ordered K$_2$S$_{0.5}$Se$_{0.5}$ in R$\bar{3}$m, no. 166 by PET-OMAD-S+D3(BJ) (machine-learned potential) → volume 32.7 Å3/atom